Calculated properties

We ran PBE on Cd1 Te4 Zn3 (P3m1, no. 156) and found that its average volume per atom is 30.9 Å³/atom. When C3 Ge2 Si5 (I-4m2, no. 119) (+1.6% isotropic strain within the (001) plane) is calculated with PBEsol, the out-of-plane strain normal to (001) is -1.617 %.